First-principles data

1. Bi2Ni3S2 (R-3m, #166): DFT-r2SCAN crystal density 8.68 g cm⁻³, crystal binding energy relative to isolated atoms 3.75 eV atom⁻¹, N(E_F) 0.412 per eV per atom; vs lab value: Bi2Ni3S2 (parkerite, Pmc21): density 8.4 g/cm³
2. KTcO5P (Pna2_1, #33): DFT-r2SCAN crystal density 3.68 g cm⁻³, decomposition energy (negative if stable) -41 meV atom⁻¹, crystal binding energy relative to isolated atoms 5.28 eV atom⁻¹
3. SrRhIrO6 (P-31c): DFT-r2SCAN crystal density 6.35 g cm⁻³, decomposition energy (negative if stable) 25 meV atom⁻¹, crystal binding energy relative to isolated atoms 4.88 eV atom⁻¹, N(E_F) 0.14 per eV per atom
4. NiScSi2 (Cmcm, #63): DFT-r2SCAN crystal density 4.72 g cm⁻³, decomposition energy (negative if stable) 97 meV atom⁻¹, crystal binding energy relative to isolated atoms 5.18 eV atom⁻¹, N(E_F) 0.59 per eV per atom
5. EuSi2 (europium disilicide) (I4_1/amd, #141): DFT-r2SCAN crystal density 5.56 g cm⁻³, decomposition energy (negative if stable) -60 meV atom⁻¹, crystal binding energy relative to isolated atoms 4.41 eV atom⁻¹, N(E_F) 0.37 per eV per atom; vs lab value: density 5.46 g/cm³ (tetragonal)
6. Sr3V2O8 (strontium orthovanadate) (R-3m, #166): DFT-PBE crystal density 4.34 g cm⁻³, decomposition energy (negative if stable) -78 meV atom⁻¹, crystal binding energy relative to isolated atoms 6.00 eV atom⁻¹
7. InAgI2 (I4/mcm, #140): rev-vdW-DF2 crystal density 6.02 g cm⁻³, decomposition energy (negative if stable) 20 meV atom⁻¹
8. Pb2Ag5O6 (P-3m1, #164): DFT-r2SCAN crystal density 7.62 g cm⁻³, decomposition energy (negative if stable) 178 meV atom⁻¹, crystal binding energy relative to isolated atoms 3.24 eV atom⁻¹, N(E_F) 0.39 per eV per atom